Compound  Space group  Case  observed  Functional  Remark  Surface energy [J/m^2]
(0001)-oriented Cs surface  P6_3/mmc  slab thickness = 17.6 Å  -  PBEsol  doubtful: it includes the strain energy of another functional's geometry  0.07
(11-20)-oriented Al3PAs2 surface  P3m1  slab thickness = 4.0 Å  -  PBEsol  -  0.70
(110)-oriented Heusler MgNi2Sn surface  -  slab thickness = 4.4 Å  -  MACE-MPA-0 (machine-learned potential)  -  0.93
In  Im-3m  (111) surface, 9.9 Å film  In (I4/mmm): mean surface energy = 0.674 J/m² (high temperature, near melting point)  r2SCAN+rVV10  doubtful: it includes the strain energy of another functional's geometry  0.43